{"formula": "gas-phase reaction SiMe3Cl + HF → SiMe2FCl + CH4", "xc": "PBE0-D3(BJ)", "absolute wavenumber of the transition state's imaginary normal mode [cm⁻¹]": 831, "r‡(F···H), breaking [angstrom]": 1.240, "r‡(Si···C), breaking [angstrom]": 2.129, "length of the incipient C-H bond at the first-order saddle point [angstrom]": 1.287, "length of the incipient Si-F bond at the first-order saddle point [angstrom]": 1.967}
{"formula": "orthorhombic NiSi", "sg": "Pnma, no. 62", "case": "unsupported 0.77-nm-thick nanosheet with (100) faces, made, 12-atomic-layer slab, both surfaces Si-terminated, unrelaxed spacing of 0.87 Å to the subsurface Ni layer, ordered N adlayer (5.4 atoms/nm²) on the top surface, T = 300 K, transport along [010]", "xc": "r²SCAN", "remark": "not checked against measurements; partly reconstructed from the ideal cut", "width-normalized ballistic conductance [G₀/nm]": 5.97, "specific ballistic conductance Gb/A [×10¹⁵ S/m²]": 0.602, "(G_bal/A)/(G_bal/A)_bulk": 1.06, "relative conductivity σ/σ_bulk (constant-τ approximation, same τ for both)": 0.767, "G_bal/G_bal,clean along the same crystal direction": 0.921}
{"formula": "*CH₃OH + *O → *CH₃O + *OH on Ru(0001)", "xc": "r2SCAN+rVV10//rev-vdW-DF2", "remark": "not checked against measurements", "reaction energy with each species adsorbed separately [eV]": 0.04}
{"formula": "adsorbed CH₃NC on Mo(321)", "xc": "rev-vdW-DF2", "nearest surface Mo distance from adsorbate C [angstrom]": 2.14, "nearest surface Mo distance from adsorbate N [angstrom]": 2.16, "maximum C-N bond length within the adsorbate [angstrom]": 1.47, "C–H bond distance in the adsorbate [angstrom]": 1.10}
{"formula": "MgO", "case": "magnesium-site platinum (Pt_Mg), defects of charge +2 at 1×10²⁰ cm⁻³, 300 K, single-mode relaxation time approximation, no scattering by free electrons or holes", "xc": "r2SCAN + T-matrix and Boltzmann transport", "remark": "this method missed its lab check on dopants that give free carriers; the defect's scattering is probably a little low", "cut-off frequency below which phonon modes account for 50% of the lattice heat conduction [THz]": 7.0, "cutoff phonon mean free path for 50% accumulation of κ_lat [nm]": 20}
{"formula": "CdSe", "sg": "F-43m", "case": "extrinsic stacking fault on (111), repeated every 57 Å", "xc": "TASK on r2SCAN geometries", "remark": "not checked against measurements; a shift away from the gap comes only from the repetition", "calculated band-gap shrinkage [eV]": -0.002, "valence band maximum relative to that of the perfect crystal [eV]": 0.006, "E_CBM − E_CBM(perfect crystal) [eV]": 0.009}
{"formula": "wurtzite-structure Al₀.₆₇Sc₀.₃₃N containing 8.33 at.% calcium and 8.33 at.% hafnium relative to total cations", "case": "fully relaxed Al₂₄Sc₁₆Hf₄Ca₄N₄₈ supercell, one special quasi-random structure", "xc": "r²SCAN", "remark": "the same calculation in r2SCAN+rVV10 missed its lab check", "optical dielectric constant normal to the c-axis": 5.27, "high-frequency dielectric constant parallel to the c axis": 5.55}
{"formula": "gas-phase dissociative ionization e⁻ + HfCp(NMe2) → HfCp + NMe2⁺ + 2 e⁻", "xc": "ωB97M-V//ωB97X-D3(BJ)", "remark": "not checked against measurements; spin-contaminated; a ground state's spin is unsure; the ion is taken intact, though it has a lower isomer", "thermodynamic threshold (T = 0 K) [eV]": 12.67}
{"formula": "gas-phase reaction IrF6 + H2 → IrHF5 + HF", "xc": "CCSD(T)//PBE0-D3(BJ)", "remark": "not checked against measurements", "ΔH_298K for the reaction [kJ/mol]": -29.6}
{"formula": "low-density a-InGaZnO₄ (ρ = 5.53 g/cm³)", "case": "Zn atom (neighbours O at 1.84 and 1.86 Å; nearest metal Ga at 2.56 Å; 1.8 Å from the defect) at an O vacancy (charge +1; the missing O was bonded to 2 Ga and 2 Zn; nearest metals Zn at 1.8 Å, Ga at 2.1 Å, Ga at 2.4 Å, Zn at 2.6 Å and Ga at 3.1 Å)", "xc": "r²SCAN", "remark": "a learned potential made the glass; this form is never the stable one in HSE06", "s-channel spin population in the atom's projector augmented-wave sphere [electrons]": 0.041, "p component of the local spin magnetization in the PAW sphere [electrons]": 0.061, "d contribution to the atomic spin moment inside the PAW sphere [electrons]": 0.032}
{"formula": "Si", "case": "substitutional gold (Au_Si), charge 0, spin 1/2, about C1 symmetry, nucleus: Si with 4 Si at 2.35 to 2.36 Å, 5.96 Å from the atom with the most spin", "xc": "DD-PBE0 on HSE06 geometries", "remark": "not the lowest state that a search found; the ground state is unsure; the isotropic part lacks core polarization", "A_iso(²⁹Si) [MHz]": -14.7, "anisotropic ²⁹Si hyperfine constant b (A∥ = a + 2b) [MHz]": -3.33}
{"formula": "amorphous In-Ga oxide (In:Ga = 3:1)", "case": "In atom (bonded to 5 O; 3.71 Å from the defect) at an O vacancy (charge 0; the missing O was bonded to 1 In and 2 Ga; nearest metals Ga at 2.0 Å, In at 2.0 Å, Ga at 2.7 Å, Ga at 3.2 Å and In at 3.5 Å)", "xc": "r²SCAN", "remark": "such values missed their lab check, which had only other elements; a learned potential made the glass", "C_Q(¹¹⁵In) [MHz]": 302, "quadrupole asymmetry parameter η": 0.64}
{"formula": "Co(0001) (clean surface)", "case": "surface Co atom (bonded to 9 Co, and to C of the adsorbate; 0.2 Å above the adsorbate-free surface's top heavy atom; one of 2 alike) beside intact adsorbed Mo(CO)6, adsorption density 1.19 nm⁻²", "xc": "r2SCAN ΔSCF on r2SCAN+rVV10 geometries", "remark": "its lab check passed, but had no case like this; its calibration, in a metal, may not carry over; at best metastable, as a reacted form is lower; about the mean of a spin-split line", "Co 2p3/2 binding energy (referenced to the Fermi level, calibrated to one measured line) [eV]": 778.32}
{"formula": "amorphous HfO₂ with 6.7 OH/nm²", "case": "inhibitor layer of HCOOH (bound by HCOOH + OH* → CHO2* + H2O), supercell area 1.19 nm², surface density 0.8 molecules per nm²", "xc": "r2SCAN+rVV10", "remark": "one patch of a glass that a learned potential made", "highest occupied state of the slab referenced to the vacuum level [eV]": -5.60, "lowest unoccupied level of the slab relative to vacuum [eV]": -1.33}
{"formula": "Cl/Ge(001)-(2×1), Cl-covered everywhere but the reaction site", "case": "reaction Cl* + H* → HCl(g) (recombinative desorption) at the two atoms of one dimer (Ge-Cl and Ge-H), cell cross-section 2.56 nm² parallel to the surface", "xc": "transition-state theory on HSE06-D3(BJ)//r2SCAN+rVV10 with a ωB97M-V cluster correction", "remark": "r2SCAN+rVV10 missed its lab check on barriers; the products lie above the transition state", "log k (base 10, s⁻¹), 300 °C": -2.5, "log k (base 10, s⁻¹), 400 °C": -0.2, "log k (base 10, s⁻¹), 500 °C": 1.6}
{"formula": "amorphous indium gallium zinc oxide with an atomic ratio of In:Ga:Zn = 1:1:4", "case": "Zn atom (with a share of the trapped electrons; neighbours O at 1.98, 2.01 and 2.09 Å; nearest metal Zn at 2.57 Å; 4.43 Å from the defect) at interstitial H (charge -1; as a hydroxyl; nearest metals Zn at 2.5 Å, Zn at 2.5 Å, Zn at 2.5 Å, Zn at 2.6 Å and Zn at 3.1 Å)", "xc": "LAK on r2SCAN geometries", "remark": "such values missed their lab check; a learned potential made the glass; metals trap two of the electrons, and in HSE06 such forms are almost never as stable as charge +1", "⁶⁷Zn quadrupolar coupling constant C_Q [MHz]": 17.5, "quadrupole asymmetry parameter η": 0.60}